Calculated properties

## LaY₃Au₂ in P4/mmm, No. 123
r²SCAN results
mean density of states in a window of roughly ±0.4 eV centred on E_F: 0.953 states/eV per atom
arithmetic mean of the Voigt and Reuss shear moduli: 27.18 GPa
Young's modulus (Voigt–Reuss–Hill average): 69.80 GPa
c11: 98.61 GPa
c12: 37.84 GPa
c13: 35.36 GPa

## FrLi2As, (010) film, about 14 Å thick (on the ordered crystal's own axes)
PBEsol results
unit-cell parameter a: 4.477 Å
length of lattice vector b: 6.792 Å
mean nearest-neighbor separation: 2.795 Å
thickness between the outermost atoms: 12.76 Å

## Hf₂Ni₂Sn in P4₂/mnm, No. 136, (100) slab, 10.5 Å film
HISS results
remark: doubtful: it includes the strain energy of another functional's geometry
surface energy: 2.17 J m⁻²

## Ag₆Cu in I4/mmm, No. 139
r²SCAN results
mean density of states in a window of roughly ±0.4 eV centred on E_F: 0.262 states/eV per atom

## SrLaAuSTe₂ in Cmcm, No. 63
r2SCAN+SOC results
remark: doubtful: it includes the strain energy of another functional's geometry
ΔE_f: -1.58 eV per atom

## InAlS₂ in I4/mcm, No. 140, (100) slab, 11.7 Å film
r2SCAN+D4 results
calculated min. direct gap: 0.365 eV

## Nb₂Sn in I4/mmm, No. 139
HSE06 results
calculated electronic band gap: 0.00 eV

## Sr₄CuPd₃ in Pm, No. 6
r²SCAN results
remark: doubtful: it includes the strain energy of another functional's geometry
ΔE_mix vs. R3̄m SrCu and R3̄m SrPd: -40.48 meV atom⁻¹

## AuPb₃ in I4̄2m, No. 121
LDA results
mean density of states in a window of roughly ±0.4 eV centred on E_F: 0.465 states/eV per atom

## TiPdSi in Pnma, No. 62, (001) slab, 7.4 Å film
r2SCAN+D3(BJ) results
surface energy: 2.79 J m⁻²

## GaAl5P3As3 in Pmm2, neutral Al vacancy (site 1 of 5), 24-atom cell
PBEsol results
average outward movement of the atoms coordinating the defect site: -0.179 Å
displacement d_max of the most displaced host atom: 0.187 Å

## anti-CdI2-type Ti₂O in P3̄m1, No. 164, Gd at the Ti position, 1 in 18
PBEsol+DMFT results
largest persistent d-electron local moment in the paramagnet: 0.100 μB
largest instantaneous d-electron local moment: 1.583 μB